rhombohedral AlP3 (R-3m, #166)
functional: DFT-PBEsol
E_f: -0.26 eV/atom

ZnRhSr, (100) surface slab, about 9 Å thick (on the ordered crystal's own axes), with Cu for the outermost Rh
functional: DFT-r2SCAN
remark: doubtful
density of states within about 0.2 eV of the Fermi energy: 0.604 states/eV per atom

triclinic ordered Au2C3Se2.5S0.5 (P1, #1)
functional: DFT-r2SCAN
remark: doubtful: it includes the strain energy of another functional's geometry
ΔE_mix vs. P-1 Au2C3S3 and P-1 Au2C3Se3: 0.251 meV/atom

monoclinic Fe2U3Si7 (P2/m, #10), La atom occupying a U lattice site (La(U)) (next to 2 Fe and 12 Si), 1 in 6
functional: PET-OMat-S (machine-learned potential)
substitution energy E_sub: 0.78 eV